Simulation summary

At the DFT-r2SCAN level, Mg2Y2LuIn (P-3m1) (+1.5% biaxial strain in the (0001) plane) shows a length of lattice vector a of 5.379 Å, a cell length c of 6.472 Å, a density of 5.287 g/cc, a ⟨d$_{NN}$⟩ of 3.165 Å, a shortest bond length from Mg to its first coordination sphere of 3.130 Å and a longest Mg bond length in the first coordination shell of 3.820 Å. At the DFT-HSE06 level, LaNi2Si2 (I4/mmm) shows a N(E) within ~0.2 eV of E$_F$ of 0.500 states/eV per atom. According to DFT-r2SCAN, Mg$_2$CaK$_2$Te$_4$ (C2/m) has a cell volume per atom of 34.9 A^3/atom. At the DFT-r2SCAN level, CrZrHf$_2$N$_2$ (Amm2) shows a calculated band gap of 0.00 eV.